r2SCAN+rVV10 run on ordered WTe0.75S1.25 (Pm) (remark: doubtful: it includes the strain energy of another functional's geometry) finished: energy of mixing from WTe2 and WS2 in the Pmn21 structure = -13.16 meV/atom
vdW-DF2 run on ordered WTe0.25S1.75 (Pm) (remark: doubtful: it includes the strain energy of another functional's geometry) finished: energy of mixing from WTe2 and WS2 in the Pmn21 structure = -3.574 meV/atom